First-principles data

RaPo (space group Fm-3m) / r2SCAN+rVV10 / heat of formation: -1.8 eV/atom
intermetallic RbTi3Bi5 (space group P6/mmm) / r2SCAN+rVV10 / heat of formation: -0.4 eV/atom
Sc7Se3S5 (space group R3m) / revTPSS / heat of formation: -2.0 eV/atom
Sc4SbI5 (space group C2/m) / DFT-PBEsol / heat of formation: -1.1 eV/atom
BeBCN3 (space group P1) / rev-vdW-DF2 / heat of formation: -0.9 eV/atom
intermetallic Sc3Hf3Os4Ir2 (space group P-3m1) / DFT-r2SCAN / heat of formation: -0.8 eV/atom
Sn2SbTe2 (space group R3m) / DFT-r2SCAN / heat of formation: -0.2 eV/atom
intermetallic Ti2V2W3Zn (space group P4/mmm) / DFT (LDA) / heat of formation: -0.1 eV/atom
CoO2 (cobalt oxide) (space group Pnma) / DFT-r2SCAN / heat of formation: -1.1 eV/atom
Hg3WO4 (mercury tungsten oxide) (space group C2/c) / r2SCAN+U / heat of formation: -1.3 eV/atom
Cu2Pd3O8 (copper palladium oxide) (space group Cmmm) / r2SCAN+U / heat of formation: -0.6 eV/atom
ScGdNaKS4 (space group P2_1/m) / DFT-r2SCAN / heat of formation: -2.1 eV/atom
AlCrF6 (space group R-3) / r2SCAN+U / heat of formation: -3.5 eV/atom
Sr4HgMn2O9 (strontium mercury manganese oxide) (space group P321) / r2SCAN+U / heat of formation: -2.4 eV/atom
SrZn2Sb2 (strontium zinc antimonide) (space group Pnma) / r2SCAN+rVV10 / heat of formation: -0.6 eV/atom
Po2Te (space group C2/m) / DFT-r2SCAN / heat of formation: 0.0 eV/atom